Calculated properties

Task: estimate the N12 result for copper nickel tin oxide (Cu$_{2}$NiSnO$_{4}$) (P2/m, No. 10).
Answer: maximum local spin moment 1.472 Bohr magnetons

Task: estimate the DFT-HSE06 result for titanium tantalum oxide (TiTaO$_{4}$) (P2$_{1}$/c, No. 14).
Answer: maximum local spin moment 0.743 Bohr magnetons

Q: What does DFT (LDA) give for CrOF$_{3}$ (P4$_{1}$, No. 76)?
A: The maximum local spin moment is 1.128 Bohr magnetons.

Q: What does PBEsol+D3(BJ) give for I substituting for S in NaLiH2S2 (C2) (1 in 8) (remark: doubtful: the result may have an error that comes from the set-up or the analysis)?
A: The maximum local spin moment is 0.058 Bohr magnetons.